According to r2SCAN, monoclinic LaNa$_{2}$PaS$_{4}$ (P2/m) has an average volume per atom of 24.4 Å^3/atom.